Ti2VPd (space group P4/mmm), (110) surface by r²SCAN => WF 4.06 eV
orthorhombic HfMoAl(100) surface (space group Cmcm) by r²SCAN => WF 3.89 eV
hexagonal ordered Hf0.25Ti0.75(40-41) surface (space group P6/mmm) by r2SCAN+rVV10 => WF 3.44 eV
tetragonal HfTa2N(001) surface (space group P4/nmm) by PBEsol => WF 3.13 eV
Lu2Rh3Ge (space group R-3m), (01-15) surface by r²SCAN => WF 3.85 eV
orthorhombic MnPd2(100) surface (space group Cmmm) by r²SCAN => WF 4.54 eV
cubic Zr4Cd2N(100) surface (space group Fd-3m) by r2SCAN+rVV10 => WF 3.92 eV
monoclinic trititanium pentoxide(110) surface (space group C2/m) by r²SCAN => WF 3.88 eV